Calculated properties

crystal & symmetry & system & theory & remark & result \\
\hline
AgCoCu$_{2}$ & No. 160 & - & HSE & - & density of states N(E) averaged over approximately E$_{F}$ ± 0.2 eV 0.312 states/eV per atom; spin polarization ratio near the Fermi energy -27.83 %; largest local spin magnetic moment μ$_{spin}$ 2.169 μB \\
GeMg$_{4}$Rh$_{2}$Sn & No. 187 & (11$\bar{2}$0) face, slab thickness = 8.8 Å & HSE & doubtful: it includes the strain energy of another functional's geometry & specific surface energy 1.08 J/m^2 \\
Cu$_{2}$La$_{2}$O$_{5}$ & No. 55 & - & GGA-PBEsol & - & density of states N(E) averaged over approximately E$_{F}$ ± 0.4 eV 0.250 states/eV per atom \\
Zr2FePd9 & P4/mmm & neutral C interstitial, 24-atom cell & GGA-PBEsol & doubtful: the average over energy may be far from the value at the Fermi level itself, and can even change the other way & density of states N(E) averaged over approximately E$_{F}$ ± 0.4 eV 0.454 states/eV per atom \\
VPd2NiGe2 & P21/m & - & r²SCAN & - & smallest interatomic separation 2.366 Å \\
NbVW$_{2}$ & No. 216 & neutral vacancy on the vanadium sublattice, 32-atom host supercell & GGA-PBEsol & - & density of states N(E) averaged over approximately E$_{F}$ ± 0.4 eV 0.798 states/eV per atom \\
AlMoRu & No. 107 & (110) face, slab thickness = 8.3 Å & GGA-PBEsol & - & vacuum work function 4.66 eV \\
CuAsSe2 & Pna21 & - & GGA-PBEsol & - & directionally averaged hole effective mass (harmonic mean) 1.009 m0; G$_{VRH}$ 14.66 GPa; aggregate Young's modulus Y (VRH) 39.25 GPa; ν$_{H}$ 0.339; polycrystalline longitudinal elastic wave velocity v$_{l}$ 3.279 km/s \\
Au$_{2}$Cu$_{4}$Pt$_{3}$ & No. 12 & (100) face, slab thickness = 16.0 Å & BEEF-vdW & - & vacuum work function 5.09 eV \\
AlB$_{2}$Ga$_{2}$P$_{5}$ & No. 8 & - & GGA-PBEsol & - & directionally averaged hole effective mass (harmonic mean) 0.288 m0; G$_{VRH}$ 73.21 GPa; aggregate Young's modulus Y (VRH) 179.2 GPa; ν$_{H}$ 0.224; hardness (Vickers, empirical estimate) 11.05 GPa \\
Al$_{4}$CaIrSi$_{2}$ & No. 123 & strontium substitutional on calcium, site fraction 1/4 & PET-MAD-S 1.6 (machine-learned potential) & - & substitution energy E$_{sub}$ -0.14 eV \\
Mg9Si5 & P63/m & - & HSE & - & density of states N(E) averaged over approximately E$_{F}$ ± 0.4 eV 0.044 states/eV per atom \\